First-principles data

MACE-MPA-0 (machine-learned potential) predicts that rhombohedral NaB2NbO6 [R-3, No. 148] (remark: without LO-TO splitting) has a top optical phonon of 1155 cm-1.
r²SCAN predicts that hexagonal La3Ca [P-6m2, No. 187] has a volume of 39 Å³/atom.
GGA-PBEsol gives LiAgSe [Cmme] a bulk modulus of 35 GPa.
r²SCAN gives monoclinic Ga3InAs3P [Pm, No. 6] a computed band gap of 0.8 eV.